Formula  Space group  Functional  Electrons per atom (filled shells, O 2p)  Band centre from the valence band top (filled shells, O 2p) [eV]
Li₂CuCo(PO₄)₂  P2₁/m  r2SCAN+U  5.1  -4.18
lanthanum gallium americium oxide (LaGa₄Am₃O₁₂)  Pm  DFT (r2SCAN)  4.9  -3.90